First-principles data

GGA-PBEsol predicts that cubic terbium hexaboride (Pm-3m) has a theoretical band gap of 0.00 eV. r2SCAN+D4+SOC gives the rhombohedral BaSrNCl(11-20) surface (R3m) (7.9 Å film) a theoretical band gap of 1.24 eV. DD-RSH-CAM gives Li3Al2GaO6 (Cm) a theoretical band gap of 5.28 eV. PBEsol+D3 predicts that monoclinic CaAgAuGeS2Se2 (C2) has a theoretical band gap of 0.87 eV. GW (G0W0 from PBEsol) predicts that the tetragonal K2HgGeSe4(1 0 0) surface (I-42m) (4.0 Å film) has a theoretical band gap of 4.08 eV. HISS predicts that the orthorhombic Pb3CdSeTe3(0 1 0) surface (Amm2) (13.2 Å film) (remark: doubtful: the cell's symmetry or starting geometry may have kept it from a lower structure) has a theoretical band gap of 0.68 eV. HSEsol+SOC gives the (10-10) surface of Na3Sr3Sb2Bi (P-62m) (21.3 Å film) a theoretical band gap of 0.63 eV. HSE gives tetragonal cesium strontium chloride (P4/mbm) a theoretical band gap of 6.48 eV. r2SCAN+rVV10 predicts that the rhombohedral cesium hexafluoroaurate(11-20) surface (R-3m) (16.1 Å film) has a theoretical band gap of 2.81 eV. HSE predicts that SrPd4In6 (I-42m) has a theoretical band gap of 0.00 eV. DFT-LDA gives the tetragonal MgNi2P2(1 0 0) surface (I4/mmm) (7.6 Å film) a theoretical band gap of 0.00 eV. GGA-PBEsol predicts that orthorhombic hafnium oxide (Pbcn) has a theoretical band gap of 4.67 eV. Experiment gives HfO2 (phase not stated) a band gap of 5.8 eV.